Calculated properties

Crystal; Space group; System; Functional; Remark; Isotropic HFCC for lanthanum-139 [MHz]; Anisotropic HF constant b of ¹³⁹La (defined by A∥ = a + 2b) [MHz]
ordered Hf₀.₅Zr₀.₅O₂; Pc; Ga dopant on a Hf site adjacent to a La dopant on a Zr site, polar orthorhombic phase, Hf and Zr in alternate (001) planes, charge -1, spin 1/2, about C1 symmetry, nucleus: La with 8 O at 2.32 to 2.78 Å, part of the defect, 4.43 Å from the atom with the most spin; hybrid DFT (HSE06); "this charge is never the stable one; the isotropic part lacks core polarization"; 59.3; 22.9
hexagonal La2O3; P-3m1; F on O's site next to Ge on La's site, charge +1, spin 1/2, on the O site with 6 La at a mean 2.73 Å, about Cs symmetry, nucleus: La with 7 O at 2.34 to 2.69 Å, 3.47 Å from the atom with the most spin, mean of 2 alike; DD-PBE0 on HSE06 geometries; "this charge is never the stable one; the isotropic part lacks core polarization"; 16.2; 0.74